vanadium boride (VB3) (#166) by PBEsol => C33 685.2 GPa, C44 206.9 GPa, VRH Poisson's ratio 0.175, polycrystalline longitudinal sound velocity 11.42 km/s, vt (polycrystal) 7.165 km/s, Debye temperature ΘD from the average sound velocity 1191 K
calcium rhodium gallium germanide (CaRh2GaGe) (#129) by PBEsol => C33 170.7 GPa, C44 38.09 GPa, VRH Poisson's ratio 0.367, polycrystalline longitudinal sound velocity 4.893 km/s, vt (polycrystal) 2.245 km/s, Debye temperature ΘD from the average sound velocity 289.5 K
Ca2Mg3Ir intermetallic (#194) by PBEsol => C33 101.5 GPa, C44 28.65 GPa, VRH Poisson's ratio 0.300, polycrystalline longitudinal sound velocity 4.416 km/s, vt (polycrystal) 2.361 km/s, Debye temperature ΘD from the average sound velocity 277.2 K
MgBePbGeP4 (#82) by SG4 => C33 99.53 GPa, C44 47.59 GPa, maximum zone-centre vibrational frequency of the computational cell 582.4 cm^-1, ΔE_mix vs. I-4 MgBePb2P4 and I-4 MgBeGe2P4 -14.89 meV per atom, VRH Poisson's ratio 0.286, polycrystalline longitudinal sound velocity 5.221 km/s
zirconium nickel germanide (ZrNi2Ge3) (#139) by PBEsol => C33 282.6 GPa, C44 82.39 GPa, VRH Poisson's ratio 0.278, polycrystalline longitudinal sound velocity 5.641 km/s, vt (polycrystal) 3.131 km/s, Debye temperature ΘD from the average sound velocity 420.2 K
lanthanum tantalum silicide (LaTaSi3) (#194) by PBEsol => C33 230.6 GPa, C44 85.81 GPa, VRH Poisson's ratio 0.228, polycrystalline longitudinal sound velocity 5.856 km/s, vt (polycrystal) 3.478 km/s, Debye temperature ΘD from the average sound velocity 430.5 K
ScGeSe (#129) by LDA => C33 149.3 GPa, C44 42.84 GPa, VRH Poisson's ratio 0.234
lanthanum yttrium ruthenium silicide (LaYRu2Si2) (#99) by PBEsol => C33 105.0 GPa, C44 32.82 GPa, VRH Poisson's ratio 0.267
RuIrO4 (I41md) by PBEsol => C33 635.0 GPa, C44 114.7 GPa, VRH Poisson's ratio 0.342, polycrystalline longitudinal sound velocity 6.732 km/s, vt (polycrystal) 3.299 km/s, Debye temperature ΘD from the average sound velocity 505.5 K
Ca5RhPd4 intermetallic (#123) by PBEsol => C33 87.94 GPa, C44 30.86 GPa, VRH Poisson's ratio 0.319, polycrystalline longitudinal sound velocity 4.181 km/s, vt (polycrystal) 2.155 km/s, Debye temperature ΘD from the average sound velocity 263.0 K
La4Ag3Cu intermetallic (#123) by PBEsol => C33 71.04 GPa, C44 24.50 GPa, VRH Poisson's ratio 0.368, polycrystalline longitudinal sound velocity 3.243 km/s, vt (polycrystal) 1.484 km/s, Debye temperature ΘD from the average sound velocity 169.1 K
Au3Ag5 intermetallic (#119) by PBEsol => C33 164.2 GPa, C44 52.36 GPa, VRH Poisson's ratio 0.381, polycrystalline longitudinal sound velocity 3.647 km/s, vt (polycrystal) 1.597 km/s, Debye temperature ΘD from the average sound velocity 209.8 K
zirconium ruthenium telluride (Zr6RuTe2) (#189) by PBEsol => C33 184.3 GPa, C44 72.27 GPa, VRH Poisson's ratio 0.293, polycrystalline longitudinal sound velocity 5.098 km/s, vt (polycrystal) 2.758 km/s, Debye temperature ΘD from the average sound velocity 332.3 K
strontium palladium aluminum germanide (Sr3PdAl3Ge2) (#189) by PBEsol => C33 124.2 GPa, C44 56.49 GPa, maximum zone-centre vibrational frequency of the computational cell 289.5 cm^-1, VRH Poisson's ratio 0.239, polycrystalline longitudinal sound velocity 4.725 km/s, vt (polycrystal) 2.767 km/s
ordered CaAuAs0.5Sb0.5 (#156) by PBEsol => C33 46.47 GPa, C44 32.43 GPa, VRH Poisson's ratio 0.277, polycrystalline longitudinal sound velocity 3.461 km/s, vt (polycrystal) 1.924 km/s, Debye temperature ΘD from the average sound velocity 225.1 K
rubidium cadmium phosphide (Rb4CdP2) (#166) by PBEsol => C33 36.84 GPa, C44 5.04 GPa, VRH Poisson's ratio 0.297, polycrystalline longitudinal sound velocity 2.856 km/s, vt (polycrystal) 1.534 km/s, Debye temperature ΘD from the average sound velocity 150.2 K
ruthenium iridium oxide (Ru2IrO6) (#164) by PBEsol => C33 448.7 GPa, C44 146.8 GPa, VRH Poisson's ratio 0.372, polycrystalline longitudinal sound velocity 6.699 km/s, vt (polycrystal) 3.021 km/s, Debye temperature ΘD from the average sound velocity 482.2 K
HfCoSi (I4/mmm) by PBEsol => C33 358.7 GPa, C44 108.7 GPa, VRH Poisson's ratio 0.247, polycrystalline longitudinal sound velocity 5.731 km/s, vt (polycrystal) 3.322 km/s, Debye temperature ΘD from the average sound velocity 452.1 K
ordered Cd0.875Hg0.125Se0.875Te0.125 (#156) by PBEsol => C33 79.66 GPa, C44 12.29 GPa, VRH Poisson's ratio 0.370
W2PtAl3 (R-3m) by r2SCAN => C33 486.6 GPa, C44 125.2 GPa, VRH Poisson's ratio 0.242, polycrystalline longitudinal sound velocity 5.624 km/s, vt (polycrystal) 3.281 km/s, Debye temperature ΘD from the average sound velocity 443.0 K
CaB2C2 (I4/mcm) by PBEsol => C33 142.8 GPa, C44 59.89 GPa, VRH Poisson's ratio 0.213, polycrystalline longitudinal sound velocity 10.02 km/s, vt (polycrystal) 6.053 km/s, Debye temperature ΘD from the average sound velocity 914.1 K
Y5GeTe4 (#87) by PBEsol => C33 179.1 GPa, C44 21.43 GPa, VRH Poisson's ratio 0.279, polycrystalline longitudinal sound velocity 4.281 km/s, vt (polycrystal) 2.370 km/s, Debye temperature ΘD from the average sound velocity 260.5 K
RuRh4Al5 intermetallic (#123) by PBEsol => C33 376.5 GPa, C44 119.2 GPa, VRH Poisson's ratio 0.264, polycrystalline longitudinal sound velocity 6.750 km/s, vt (polycrystal) 3.820 km/s, Debye temperature ΘD from the average sound velocity 536.2 K
MgHgPbSiP4 (#82) by r2SCAN => C33 95.21 GPa, C44 42.07 GPa, ΔE_mix vs. I-4 MgHgSi2P4 and I-4 MgHgPb2P4 1.808 meV per atom, VRH Poisson's ratio 0.294, polycrystalline longitudinal sound velocity 4.607 km/s, vt (polycrystal) 2.489 km/s